Computed values

intermetallic SrCu₄Al₈ (I4/mmm, #139)
functional: r2SCAN
field gradient Vzz (Sr): 0.76 ×10²¹ V/m²
field gradient's asymmetry (Sr): 0.00
quadrupole coupling size (Sr): 5.60 MHz
highest NQR line (Sr): 0.933 MHz
field gradient Vzz (Cu): -2.08 ×10²¹ V/m²
field gradient's asymmetry (Cu): 0.70

copper gold fluoride CuAu₃F₉ (C222₁, #20)
functional: r2SCAN
field gradient Vzz (Cu): 25.0 ×10²¹ V/m²
field gradient's asymmetry (Cu): 0.13
quadrupole coupling size (Cu): 133 MHz
highest NQR line (Cu): 66.6 MHz

SrIr₂GeSi (I4mm, #107)
functional: r2SCAN
field gradient Vzz (Sr): -5.63 ×10²¹ V/m²
field gradient's asymmetry (Sr): 0.00
quadrupole coupling size (Sr): 41.5 MHz
highest NQR line (Sr): 6.92 MHz
field gradient Vzz (Ge): 3.25 ×10²¹ V/m²
field gradient's asymmetry (Ge): 0.00

In3ZrF7 (P1)
functional: r²SCAN+rVV10
field gradient Vzz (Zr): 1.79 ×10²¹ V/m²
field gradient's asymmetry (Zr): 0.99
quadrupole coupling size (Zr): 7.60 MHz
highest NQR line (Zr): 2.02 MHz

intermetallic LaPd₇ (Fm-3m, #225)
functional: r2SCAN
field gradient Vzz (La): 0.00 ×10²¹ V/m²

Hf4GaGe (I422)
functional: r2SCAN
field gradient Vzz (Hf): -8.76 ×10²¹ V/m²
field gradient's asymmetry (Hf): 0.20
quadrupole coupling size (Hf): 714 MHz
highest NQR line (Hf): 152 MHz
field gradient Vzz (Ga): 9.95 ×10²¹ V/m²
field gradient's asymmetry (Ga): 0.00

thallium yttrium indium chloride TlYIn₂Cl₆ (P2₁/c, #14)
functional: r²SCAN+rVV10
field gradient Vzz (Tl): -5.73 ×10²¹ V/m²
field gradient's asymmetry (Tl): 0.92
field gradient Vzz (Y): -1.51 ×10²¹ V/m²
field gradient's asymmetry (Y): 0.59
field gradient Vzz (In): -1.57 ×10²¹ V/m²
field gradient's asymmetry (In): 0.61

strontium manganese gallium telluride Sr₂MnGaTe₅ (Cmc2₁, #36)
functional: r²SCAN+rVV10
field gradient Vzz (Mn): 1.53 ×10²¹ V/m²
field gradient's asymmetry (Mn): 0.23
quadrupole coupling size (Mn): 12.2 MHz
highest NQR line (Mn): 3.62 MHz
field gradient Vzz (Ga): -2.51 ×10²¹ V/m²
field gradient's asymmetry (Ga): 0.86